{"compound": "IrCuAl2", "space_group": "Cmme, no. 67", "method": "r²SCAN+rVV10", "DOS within ~0.2 eV of EF [states/eV per atom]": 0.074}